Calculated properties

Mn₃WP₂As₂ (space group Pm, #6), (001)-plane biaxial strain: +2.4%
functional: PBEsol
longest As–X distance (X = first-shell neighbor): 2.823 angstrom
out-of-plane strain normal to (001): -1.934 %

Mg₂CdAsP (space group Pmm2, #25), -3.6% uniaxial deformation along [010]
functional: PBEsol
longest As–X distance (X = first-shell neighbor): 2.751 angstrom
average transverse strain: 0.932 %